Computed values

Within r²SCAN, La1 Mg2 Ni9(02-21) surface (R-3m, #166) is found to have a surface energy of 1.77 J/m2.
sodium disilicate (Cmme, #67) was studied in r²SCAN, where its calculated band gap equals 4.79 eV.
Within RPBE, the (010) surface of GaSe2 (P-1) is found to have an adsorption energy of H by RPBE of 0.32 eV.
LiSc8(NH)(NH2)3F20 (P1) was studied in r²SCAN, where its density equals 2.83 g/cm³, its energy above competing phases equals 28 meV/atom and its cohesive energy equals 5.26 eV/atom.